Relaxed structures from a DFT study of these cases:
- an O vacancy with added NH near the interface of amorphous Al2O3 on ZnO(11-20)
- an O vacancy near the interface of amorphous Al2O3 on ZnO(11-20)

They can include metastable forms and reference structures, such as a clean host or a free molecule. Learned potentials proposed many of the starting structures, and made any amorphous part.

A periodic cell (Al50HNO138Zn64), relaxed in r2SCAN:
254
Lattice="11.2082 0 0 0 10.4233 0 0 0 24.4161" pbc="T T T"
Zn 7.51 2.727 0.26
O 3.932 7.186 0.518
O 9.699 1.751 0.59
Zn 3.826 5.186 0.624
O 7.566 10.073 0.587
Zn 9.56 10.219 0.586
O 7.545 4.624 0.735
Zn 1.864 2.644 0.796
O 1.867 4.642 0.756
O 9.471 7.3 0.839
Zn 1.978 7.934 0.765
Zn 7.633 7.945 0.813
O 1.991 9.836 0.805
Zn 3.737 0.093 0.938
O 3.781 2.102 0.852
Zn 9.304 5.267 0.934
O 6.725 2.097 2.194
Zn 6.736 0.141 2.3
Zn 10.348 2.542 2.259
O 4.727 4.669 2.294
Zn 6.635 5.229 2.28
Zn 4.825 7.826 2.255
O 4.879 9.816 2.335
O 10.383 9.788 2.343
O 1.043 1.986 2.392
Zn 4.885 2.702 2.399
O 10.409 4.539 2.37
O 1.127 7.2 2.433
O 6.683 7.227 2.361
Zn 10.48 7.832 2.429
Zn 1.032 10.42 2.355
Zn 1.037 5.248 2.47
O 9.48 1.977 3.932
Zn 7.619 2.637 3.854
O 7.59 4.61 3.938
O 3.919 7.222 3.912
O 7.618 9.804 3.898
O 3.913 1.981 3.95
Zn 2.034 2.586 3.984
O 2.029 4.566 4.004
Zn 3.877 5.245 3.967
Zn 9.466 5.182 3.998
O 9.493 7.163 3.999
Zn 7.628 7.819 3.973
Zn 2.054 7.853 4.024
O 2.035 9.823 3.981
Zn 3.912 10.419 3.96
Zn 9.484 10.422 3.964
O 6.721 1.966 5.509
Zn 10.439 2.572 5.545
Zn 6.72 10.407 5.544
O 1.103 1.959 5.603
Zn 4.854 2.595 5.567
O 4.829 4.576 5.564
O 10.44 4.551 5.591
Zn 1.097 5.186 5.626
Zn 6.701 5.2 5.572
O 1.114 7.165 5.619
O 6.714 7.177 5.604
Zn 4.851 7.803 5.558
Zn 10.448 7.789 5.598
O 4.852 9.778 5.56
O 10.435 9.77 5.575
Zn 1.093 10.405 5.599
Zn 7.67 2.551 7.127
O 7.658 9.744 7.15
O 3.927 1.941 7.176
O 9.534 1.921 7.18
Zn 2.056 2.562 7.216
O 2.053 4.54 7.222
O 7.654 4.531 7.17
Zn 3.916 5.174 7.202
Zn 9.526 5.152 7.229
O 9.526 7.13 7.21
O 3.934 7.152 7.187
Zn 2.062 7.776 7.234
Zn 7.661 7.768 7.224
O 2.048 9.753 7.195
Zn 3.914 10.384 7.177
Zn 9.526 10.363 7.227
O 6.755 1.905 8.761
Zn 4.891 2.549 8.777
Zn 10.485 2.508 8.796
O 4.867 4.531 8.817
O 10.461 4.488 8.838
Zn 6.742 5.137 8.789
Zn 10.491 7.738 8.81
Zn 4.882 7.757 8.806
O 4.87 9.732 8.769
O 10.463 9.713 8.839
Zn 6.74 10.343 8.784
Zn 1.113 10.363 8.82
O 1.154 1.92 8.852
Zn 1.119 5.124 8.855
O 1.15 7.105 8.854
O 6.751 7.113 8.871
Zn 7.742 2.467 10.339
O 9.589 1.8 10.412
O 3.992 1.915 10.392
O 7.698 4.457 10.389
Zn 3.903 5.128 10.426
O 3.992 7.104 10.436
O 9.561 7.058 10.401
Zn 2.113 7.734 10.448
O 2.052 9.7 10.392
O 7.701 9.682 10.357
Zn 3.904 10.351 10.371
Zn 2.116 2.506 10.479
O 2.045 4.497 10.469
Zn 9.58 5.083 10.5
Zn 7.711 7.722 10.478
Zn 9.591 10.224 10.552
Zn 6.742 5.152 11.918
O 4.933 9.718 11.927
O 6.792 1.852 12.013
Zn 10.643 2.3 11.984
Zn 6.809 10.211 12.049
O 1.309 1.75 12.134
Zn 4.861 2.479 12.071
O 10.507 4.272 12.073
O 4.902 4.504 12.072
Zn 10.455 7.589 12.088
Zn 4.882 7.729 12.1
Zn 1.188 10.193 12.15
Zn 1.199 5.064 12.202
O 1.251 7.106 12.153
O 10.505 9.596 12.213
O 6.783 7.081 12.265
O 8.035 9.306 13.225
O 2.662 9.352 13.183
O 2.518 4.114 13.338
O 3.725 1.567 13.372
O 9.28 1.603 13.398
Al 7.693 2.387 13.441
O 7.73 4.189 13.354
O 3.745 6.752 13.416
N 9.469 6.595 13.466
Al 4.129 10.28 13.513
Al 4.015 4.998 13.595
Al 7.925 7.579 13.635
Al 2.24 7.703 13.563
Al 2.173 2.371 13.741
Al 9.965 4.857 13.7
Al 9.539 9.985 13.953
O 0.571 2.892 14.345
H 7.552 4.543 14.25
O 0.389 5.495 14.333
O 5.482 9.945 14.501
O 11.073 0.311 14.578
O 6.704 1.984 14.81
Al 10.391 1.972 14.841
O 4.919 4.192 14.865
Al 10.853 7.059 14.863
O 1.172 8.08 14.948
O 9.847 8.55 15.046
O 9.521 3.749 15.054
Al 1.328 4.332 15.335
Al 6.735 0.254 15.405
O 7.461 7.354 15.367
O 8.502 0.135 15.529
O 2.359 0.301 15.715
O 2.767 5.508 15.738
Al 0.899 9.789 15.667
O 2.521 2.945 15.759
Al 6.117 3.183 15.978
O 6.898 4.84 16.195
Al 3.782 4.117 16.279
O 4.932 7.702 16.338
Al 6.262 6.511 16.429
Al 8.926 7.765 16.352
O 10.255 6.592 16.535
O 10.149 1.868 16.606
Al 3.115 1.453 16.837
Al 9.979 3.613 16.773
O 4.632 2.646 16.946
O 0.383 4.357 16.881
Al 3.439 6.723 16.996
O 6.297 0.068 17.095
Al 9.443 0.228 17.075
O 11.073 9.785 17.229
O 7.249 2.746 17.353
O 4.604 5.361 17.454
Al 4.996 9.111 17.638
O 1.726 6.852 17.708
O 8.666 8.811 17.714
O 3.886 0.036 17.847
Al 7.42 4.573 17.897
Al 0.17 5.95 17.906
O 7.195 6.569 17.991
O 9.181 4.437 18.137
Al 7.011 1.257 18.235
O 2.138 1.629 18.429
O 3.887 7.856 18.45
O 8.672 0.768 18.617
O 2.785 4.198 18.851
Al 7.555 8.082 18.889
Al 11.086 9.07 18.858
Al 4.513 4.516 19.043
Al 1.314 3.094 19.081
O 10.665 7.336 19.079
Al 2.341 7.674 19.146
Al 2.805 0.168 19.204
O 6.266 4.183 19.231
O 6.114 9.097 19.163
O 1.616 9.265 19.321
O 10.866 2.414 19.378
O 0.374 4.793 19.371
Al 9.967 3.977 19.734
O 6.28 1.484 19.925
Al 9.677 1.29 20.084
O 10.371 9.972 20.207
O 8.639 2.803 20.314
Al 6.965 3.146 20.521
O 2.161 6.665 20.491
O 8.142 7.723 20.505
Al 5.711 10.266 20.454
Al 9.805 6.97 20.61
Al 2.323 4.839 20.668
O 3.904 10.334 20.661
O 4.188 4.753 20.785
O 1.768 3.078 20.859
O 9.467 5.249 20.904
O 6.865 4.396 21.807
O 11.018 7.62 21.761
O 6.637 9.664 21.84
O 1.373 0.203 22.032
O 10.132 1.21 21.981
Al 10.869 9.97 21.964
Al 5.276 5.099 22.112
O 5.444 6.86 22.15
Al 1.592 7.11 22.149
Al 7.093 7.794 22.123
Al 1.644 2.013 22.198
Al 3.126 10.14 22.342
O 1.839 5.29 22.371
Al 8.637 4.958 22.501
O 2.917 8.298 22.539
O 3.292 1.61 22.725
O 8.451 6.794 22.811
O 8.764 3.321 23.128
Al 10.112 2.301 23.378
Al 4.564 7.944 23.409
O 10.166 9.233 23.434
O 0.671 2.824 23.492
O 4.623 4.191 23.512
Al 10.218 7.367 23.544
O 6.12 1.591 23.634
O 10.295 5.33 23.593
O 4.507 9.834 23.573
Al 6.356 10.179 23.608
Al 4.551 2.415 23.677
Al 0.839 5.076 23.767
O 6.375 8.267 23.817
O 0.866 6.998 23.916

A periodic cell (Al50HNO138Zn64, charge +2), relaxed in r2SCAN:
254
Lattice="11.2082 0 0 0 10.4233 0 0 0 24.4161" pbc="T T T"
Zn 7.524 2.701 0.261
O 3.922 7.166 0.531
O 9.684 1.744 0.583
Zn 3.813 5.167 0.632
O 7.563 10.065 0.6
Zn 9.556 10.21 0.595
O 7.551 4.623 0.675
Zn 1.865 2.623 0.806
O 1.857 4.615 0.764
Zn 1.97 7.913 0.78
Zn 7.634 7.954 0.85
O 1.984 9.818 0.79
O 3.779 2.082 0.863
O 9.465 7.285 0.856
Zn 3.728 0.075 0.954
Zn 9.304 5.259 0.967
O 6.729 2.098 2.185
Zn 6.641 5.213 2.239
Zn 6.729 0.142 2.308
Zn 10.345 2.527 2.255
O 4.733 4.658 2.29
Zn 4.822 7.811 2.261
O 4.881 9.801 2.338
O 10.382 9.776 2.344
Zn 1.031 10.403 2.347
O 1.035 1.967 2.396
Zn 4.887 2.693 2.401
O 10.408 4.524 2.384
O 1.119 7.185 2.444
O 6.678 7.208 2.372
Zn 10.476 7.822 2.448
Zn 1.036 5.234 2.477
Zn 7.62 2.638 3.846
O 9.476 1.971 3.933
O 7.588 4.609 3.915
O 3.911 7.213 3.916
O 7.618 9.798 3.897
O 3.911 1.974 3.951
Zn 2.033 2.578 3.977
O 2.03 4.557 4.012
Zn 3.878 5.237 3.955
Zn 9.462 5.179 4.003
O 9.487 7.159 4.022
Zn 2.048 7.844 4.028
Zn 7.622 7.814 3.975
O 2.035 9.813 3.978
Zn 3.909 10.414 3.952
Zn 9.482 10.418 3.955
O 6.721 1.975 5.508
Zn 10.441 2.578 5.528
Zn 6.698 5.204 5.543
Zn 4.844 7.805 5.545
Zn 6.714 10.419 5.524
O 1.101 1.961 5.607
Zn 4.854 2.602 5.553
O 4.828 4.58 5.562
O 10.441 4.556 5.601
Zn 1.098 5.186 5.622
O 1.106 7.165 5.636
O 6.707 7.181 5.613
Zn 10.444 7.791 5.609
O 4.853 9.779 5.555
O 10.44 9.769 5.568
Zn 1.094 10.408 5.583
Zn 7.672 2.577 7.11
O 7.662 9.769 7.138
Zn 3.908 10.4 7.145
O 9.539 1.944 7.186
O 3.926 1.955 7.175
Zn 2.059 2.578 7.199
O 2.051 4.556 7.239
O 7.652 4.554 7.157
Zn 3.914 5.189 7.183
Zn 9.518 5.171 7.213
O 3.922 7.166 7.189
Zn 2.052 7.79 7.229
Zn 7.658 7.798 7.204
O 2.044 9.765 7.198
Zn 9.526 10.388 7.186
O 9.52 7.15 7.253
Zn 4.905 2.581 8.745
O 4.872 9.755 8.747
Zn 6.731 10.387 8.74
O 6.768 1.942 8.768
Zn 10.5 2.573 8.76
O 4.868 4.557 8.812
O 10.472 4.552 8.846
Zn 6.733 5.188 8.755
Zn 4.905 7.785 8.764
Zn 10.463 7.756 8.831
O 10.463 9.732 8.82
Zn 1.112 10.395 8.797
O 1.155 1.95 8.861
Zn 1.139 5.16 8.858
O 1.123 7.143 8.884
O 6.775 7.163 8.887
Zn 7.726 2.579 10.33
O 7.702 9.727 10.327
Zn 3.911 10.403 10.312
O 4.004 1.956 10.382
O 9.598 1.95 10.425
Zn 2.141 2.575 10.44
O 7.684 4.559 10.361
Zn 3.933 5.135 10.421
O 3.999 7.112 10.397
Zn 2.171 7.764 10.396
O 2.058 9.726 10.389
Zn 9.541 10.401 10.407
O 2.051 4.559 10.507
Zn 9.579 5.069 10.491
Zn 7.713 7.771 10.481
O 9.6 7.107 10.591
Zn 10.809 7.964 11.839
O 4.919 9.75 11.882
O 6.815 1.891 12.014
Zn 10.682 2.412 11.981
Zn 4.89 2.501 12.044
Zn 6.785 5.084 12.022
Zn 4.838 7.756 12.029
Zn 6.792 10.291 11.975
O 1.358 1.859 12.139
O 10.509 4.396 12.145
O 4.896 4.517 12.106
O 10.529 9.849 12.073
Zn 1.289 10.336 12.11
Zn 1.176 5.088 12.225
O 1.318 7.153 12.208
O 6.677 7.074 12.278
H 9.219 6.613 12.469
O 8.034 9.288 13.132
O 8.031 4.185 13.199
O 2.674 9.434 13.227
O 9.306 1.543 13.41
O 3.785 1.605 13.4
Al 7.759 2.476 13.421
O 3.772 6.793 13.439
O 2.469 4.182 13.451
N 9.124 6.636 13.494
Al 4.195 10.312 13.486
Al 4.021 5.034 13.613
Al 2.314 7.778 13.589
Al 7.546 7.701 13.714
Al 9.532 10.075 13.698
Al 2.222 2.387 13.773
Al 9.707 4.74 13.785
O 10.087 7.72 13.886
O 0.592 2.782 14.401
O 0.209 5.437 14.394
O 5.59 9.881 14.406
O 11.037 0.108 14.583
O 6.791 1.954 14.794
Al 10.406 1.864 14.87
O 4.947 4.267 14.903
Al 11.154 6.977 15.139
O 1.295 8.101 15.071
O 9.528 3.602 15.162
Al 1.313 4.292 15.324
Al 6.824 0.201 15.354
O 7.407 7.326 15.437
O 8.595 10.261 15.445
O 2.401 0.381 15.704
Al 0.991 9.834 15.721
O 2.545 2.974 15.789
O 2.729 5.534 15.777
Al 6.144 3.167 15.933
Al 3.788 4.151 16.309
O 4.888 7.699 16.328
O 6.898 4.794 16.38
Al 6.132 6.412 16.549
O 10.179 1.701 16.627
O 10.214 6.686 16.573
Al 8.61 7.371 16.766
Al 3.157 1.492 16.868
O 4.666 2.678 16.944
Al 10.057 3.455 16.854
O 0.377 4.368 16.901
Al 3.399 6.756 17.012
O 6.339 10.403 17.03
Al 9.443 0.059 17.074
O 11.11 9.649 17.183
O 7.266 2.564 17.314
O 4.628 5.423 17.481
Al 5.003 9.113 17.624
O 1.702 6.857 17.755
O 8.762 8.81 17.756
O 3.915 0.055 17.85
Al 7.476 4.215 17.93
O 7.295 6.798 17.929
Al 0.202 5.895 18.034
O 9.215 4.366 18.147
Al 6.993 1.124 18.268
O 2.148 1.608 18.43
O 3.893 7.874 18.462
O 8.67 0.689 18.62
O 2.812 4.173 18.818
Al 11.089 8.992 18.859
Al 7.58 8.255 18.983
Al 1.345 3.057 19.116
Al 4.535 4.495 19.055
O 10.633 7.259 19.118
Al 2.813 0.15 19.213
O 6.289 4.123 19.235
Al 2.369 7.674 19.198
O 6.111 9.196 19.176
O 1.617 9.249 19.314
O 10.872 2.385 19.353
O 0.404 4.739 19.431
Al 9.979 3.937 19.789
O 6.272 1.468 19.947
Al 9.688 1.241 20.076
O 10.381 9.924 20.189
O 8.633 2.763 20.277
O 2.168 6.637 20.509
O 8.136 7.754 20.545
Al 5.676 10.287 20.526
Al 6.97 3.104 20.585
Al 2.34 4.816 20.702
Al 9.77 6.948 20.686
O 3.88 10.318 20.679
O 4.203 4.741 20.783
O 1.809 3.044 20.866
O 9.457 5.216 20.924
O 6.861 4.386 21.82
O 11.027 7.624 21.771
O 6.628 9.653 21.866
O 1.366 0.177 22.035
O 10.133 1.175 21.952
Al 10.871 9.925 21.963
Al 5.275 5.087 22.135
Al 1.647 1.982 22.214
O 5.444 6.848 22.164
Al 1.589 7.085 22.178
Al 7.087 7.785 22.17
O 1.829 5.262 22.384
Al 3.108 10.114 22.378
O 2.912 8.273 22.549
Al 8.639 4.934 22.551
O 3.287 1.58 22.745
O 8.48 6.788 22.794
O 8.753 3.265 23.08
Al 10.107 2.263 23.363
Al 4.56 7.926 23.431
O 10.159 9.219 23.444
O 0.659 2.802 23.483
O 4.605 4.172 23.514
O 6.115 1.576 23.626
O 10.279 5.295 23.608
Al 10.219 7.36 23.575
O 4.504 9.809 23.586
Al 6.349 10.167 23.634
Al 4.546 2.396 23.691
Al 0.824 5.037 23.78
O 6.377 8.246 23.842
O 0.854 6.967 23.929

A periodic cell (Al50HNO138Zn64), relaxed in r2SCAN:
254
Lattice="11.2082 0 0 0 10.4233 0 0 0 24.4161" pbc="T T T"
Zn 7.505 2.73 0.26
O 3.931 7.185 0.515
O 9.704 1.75 0.589
Zn 3.821 5.186 0.62
O 7.563 10.078 0.581
Zn 9.558 10.219 0.585
O 7.539 4.632 0.724
Zn 1.861 2.643 0.796
O 1.861 4.639 0.755
O 9.466 7.301 0.838
Zn 1.973 7.933 0.763
Zn 7.628 7.95 0.812
O 1.987 9.836 0.805
Zn 3.733 0.095 0.937
O 3.779 2.104 0.852
Zn 9.3 5.269 0.94
O 6.724 2.106 2.194
Zn 6.733 0.148 2.294
Zn 10.345 2.543 2.262
O 4.722 4.673 2.291
Zn 6.631 5.235 2.275
Zn 4.82 7.831 2.251
O 4.876 9.822 2.334
O 10.379 9.791 2.344
O 1.041 1.988 2.395
Zn 4.881 2.707 2.402
O 10.402 4.542 2.375
O 1.12 7.202 2.43
O 6.678 7.233 2.36
Zn 10.473 7.835 2.432
Zn 1.028 10.422 2.356
Zn 1.032 5.25 2.47
O 9.477 1.984 3.937
Zn 7.615 2.647 3.859
O 7.58 4.619 3.936
O 3.908 7.228 3.902
O 7.614 9.812 3.892
Zn 3.906 0.005 3.958
Zn 9.481 0.005 3.965
O 3.91 1.99 3.956
Zn 2.029 2.592 3.991
O 2.019 4.572 4.009
Zn 9.458 5.188 4.006
Zn 3.868 5.25 3.963
O 9.483 7.169 4
Zn 7.619 7.826 3.977
Zn 2.042 7.857 4.023
O 2.03 9.828 3.984
Zn 6.715 0 5.533
O 6.719 1.982 5.519
Zn 4.839 7.814 5.543
O 1.102 1.966 5.615
Zn 4.849 2.608 5.576
Zn 10.436 2.58 5.554
O 4.819 4.588 5.561
O 10.428 4.559 5.6
Zn 1.086 5.19 5.635
Zn 6.692 5.211 5.573
O 1.097 7.171 5.614
O 6.702 7.19 5.609
Zn 10.432 7.795 5.604
O 4.848 9.79 5.558
O 10.432 9.777 5.575
Zn 1.089 10.411 5.604
Zn 7.67 2.575 7.139
O 7.658 9.76 7.132
O 9.534 1.933 7.191
O 3.929 1.953 7.191
Zn 2.053 2.571 7.234
O 2.039 4.548 7.234
O 7.64 4.554 7.175
Zn 3.902 5.183 7.201
Zn 9.517 5.159 7.245
O 9.5 7.14 7.213
O 3.911 7.164 7.164
Zn 2.036 7.779 7.233
Zn 7.641 7.784 7.237
O 2.046 9.759 7.201
Zn 3.908 10.398 7.17
Zn 9.527 10.376 7.227
O 6.775 1.937 8.79
Zn 10.487 2.518 8.813
Zn 4.901 2.559 8.793
O 4.861 4.536 8.802
O 10.453 4.496 8.848
Zn 6.725 5.178 8.798
O 1.102 7.103 8.836
Zn 10.445 7.739 8.823
Zn 4.864 7.786 8.765
O 10.475 9.717 8.831
O 4.871 9.762 8.77
Zn 1.122 10.369 8.832
Zn 6.744 10.38 8.751
O 1.161 1.926 8.878
Zn 1.117 5.117 8.886
O 6.726 7.158 8.899
O 3.917 7.079 10.342
O 7.741 9.668 10.286
O 9.588 1.819 10.43
O 4.005 1.936 10.425
Zn 7.764 2.603 10.353
O 7.672 4.578 10.394
Zn 3.921 5.089 10.433
O 9.526 7.06 10.426
Zn 2.046 7.715 10.431
O 2.059 9.687 10.406
Zn 3.891 10.382 10.361
Zn 2.119 2.529 10.511
O 2.051 4.51 10.498
Zn 9.588 5.066 10.539
Zn 7.687 7.723 10.53
Zn 9.615 10.251 10.534
O 4.985 9.723 11.896
Zn 6.862 10.362 11.854
O 6.811 1.898 11.991
Zn 10.688 2.271 12.009
Zn 4.734 7.697 11.955
Zn 4.888 2.507 12.099
O 10.569 4.232 12.058
O 4.984 4.535 12.07
Zn 6.862 5.206 12.12
Zn 10.461 7.591 12.082
O 1.373 1.698 12.161
O 1.25 7.106 12.161
O 10.503 9.581 12.201
Zn 1.207 10.159 12.177
Zn 1.184 5.032 12.298
O 6.602 7.218 12.434
O 8.045 4.138 13.16
O 2.729 9.301 13.194
O 7.972 9.458 13.202
O 2.601 4.032 13.295
O 9.327 1.546 13.409
Al 7.779 2.446 13.404
O 3.74 6.725 13.41
O 3.833 1.497 13.45
N 9.606 6.51 13.453
Al 4.206 10.207 13.476
Al 4.051 4.977 13.568
H 8.689 6.907 13.558
Al 2.237 7.663 13.575
Al 9.753 4.702 13.653
Al 2.239 2.318 13.773
Al 6.855 8.298 13.888
Al 9.562 9.95 13.921
O 0.411 5.422 14.326
O 0.63 2.818 14.368
O 5.681 9.664 14.417
O 11.111 0.252 14.576
O 6.701 1.975 14.737
Al 10.433 1.918 14.863
O 4.948 4.205 14.86
Al 10.875 6.979 14.86
O 1.193 8.035 14.967
O 9.865 8.503 14.991
O 9.565 3.637 15.104
Al 6.795 0.313 15.395
Al 1.309 4.279 15.363
O 7.343 7.463 15.387
O 8.527 0.101 15.544
O 2.402 0.254 15.736
Al 0.925 9.745 15.681
O 2.558 2.913 15.77
O 2.756 5.468 15.756
Al 6.18 3.225 15.923
O 6.906 4.865 16.239
Al 3.811 4.1 16.269
O 4.884 7.704 16.317
Al 8.913 7.767 16.278
Al 6.208 6.485 16.494
O 10.225 6.562 16.525
O 10.205 1.786 16.641
Al 3.138 1.443 16.848
Al 9.987 3.527 16.816
O 4.686 2.646 16.929
O 0.388 4.304 16.925
O 6.259 0.086 17.036
Al 3.399 6.703 16.987
Al 9.459 0.17 17.096
O 11.094 9.729 17.232
O 7.305 2.728 17.302
O 4.618 5.381 17.446
Al 4.978 9.093 17.65
O 1.702 6.843 17.716
O 8.675 8.797 17.673
O 3.899 0.036 17.878
Al 7.446 4.565 17.902
Al 0.141 5.93 17.912
O 7.181 6.58 18.019
Al 7.002 1.259 18.207
O 9.202 4.423 18.155
O 2.142 1.621 18.425
O 3.884 7.835 18.45
O 8.653 0.739 18.62
O 2.795 4.194 18.827
Al 7.575 8.094 18.876
Al 11.1 9.041 18.867
Al 4.522 4.511 19.03
Al 1.314 3.095 19.057
O 10.649 7.317 19.085
Al 2.341 7.661 19.15
O 6.128 9.116 19.135
Al 2.799 0.168 19.22
O 6.274 4.158 19.212
O 1.624 9.253 19.334
O 10.864 2.408 19.372
O 0.387 4.79 19.398
Al 9.976 3.969 19.755
O 6.274 1.486 19.902
Al 9.673 1.278 20.076
O 10.377 9.963 20.2
O 8.64 2.791 20.316
Al 5.711 10.272 20.441
Al 6.965 3.138 20.517
O 2.167 6.66 20.496
O 8.143 7.738 20.502
Al 9.795 6.965 20.622
Al 2.312 4.832 20.654
O 3.907 10.331 20.666
O 1.779 3.064 20.84
O 4.188 4.749 20.77
O 9.461 5.243 20.912
O 6.861 4.392 21.799
O 11.019 7.62 21.761
O 6.631 9.667 21.831
O 1.373 0.201 22.026
O 10.13 1.202 21.976
Al 10.87 9.963 21.96
Al 5.27 5.097 22.102
O 5.443 6.859 22.145
Al 7.091 7.796 22.116
Al 1.644 2.012 22.19
Al 1.592 7.102 22.15
Al 3.125 10.138 22.345
O 1.829 5.278 22.364
Al 8.63 4.955 22.509
O 2.915 8.295 22.54
O 3.288 1.608 22.728
O 8.452 6.796 22.801
O 8.758 3.313 23.126
Al 10.109 2.294 23.373
Al 4.564 7.943 23.406
O 10.167 9.231 23.434
O 0.667 2.825 23.482
O 4.617 4.192 23.505
Al 10.217 7.365 23.546
O 6.115 1.593 23.63
O 10.288 5.327 23.596
O 4.505 9.832 23.574
Al 6.353 10.181 23.602
Al 4.547 2.417 23.675
Al 0.833 5.065 23.763
O 6.377 8.269 23.809
O 0.865 6.99 23.914
